Computed values

tetragonal Ce$_3$PdIn$_{11}$ (P4/mmm, tetragonal) by r²SCAN -> formation energy from the elements -0.6 eV/atom
YScMg2 (Fm-3m) by r²SCAN -> formation energy from the elements -0.1 eV/atom
monoclinic SnGe$_2$Se$_6$ (C2/c, monoclinic) by r2SCAN+rVV10 -> formation energy from the elements -0.3 eV/atom
cubic MnNiRuSn (F$\bar{4}$3m, cubic) by r²SCAN -> formation energy from the elements -0.2 eV/atom
rhombohedral YMg$_2$Au$_2$Ga$_2$ (R$\bar{3}$m, rhombohedral) by r²SCAN -> formation energy from the elements -0.6 eV/atom
tetragonal Ca$_8$ZnCo$_3$Si$_8$O$_{28}$ (P$\bar{4}$, tetragonal) by r2SCAN+U -> formation energy from the elements -3.0 eV/atom
hexagonal KAg$_5$S$_3$ (P$\bar{6}$2c, hexagonal) by r²SCAN -> formation energy from the elements -0.4 eV/atom
triclinic Ba$_2$Se$_3$S (P1, triclinic) by r2SCAN+rVV10 -> formation energy from the elements -1.6 eV/atom
cubic Nb$_6$PtAu (Pm$\bar{3}$, cubic) by r²SCAN -> formation energy from the elements -0.3 eV/atom
monoclinic C$_6$H$_8$ClNO (P2$_1$/c, monoclinic) by r2SCAN+rVV10 -> formation energy from the elements -0.3 eV/atom
trigonal TlInCl$_3$ (P$\bar{3}$, trigonal) by r2SCAN+rVV10 -> formation energy from the elements -1.3 eV/atom
Y3Rh2Au3 (P-62m) by r²SCAN -> formation energy from the elements -0.9 eV/atom
orthorhombic Ti$_5$Pd$_4$In (Pmmm, orthorhombic) by r²SCAN -> formation energy from the elements -0.5 eV/atom
triclinic C$_{15}$H$_{15}$AsMoO$_3$Si (P$\bar{1}$, triclinic) by r2SCAN+rVV10 -> formation energy from the elements -0.2 eV/atom
orthorhombic MgTe (Pmmn, orthorhombic) by r2SCAN+rVV10 -> formation energy from the elements -1.0 eV/atom [lab value: MgTe (wurtzite (B4), P63mc): formation enthalpy = -208 kJ/mol (298 K)]
BaAg2RuF8 (No. 10) by r²SCAN -> formation energy from the elements -2.3 eV/atom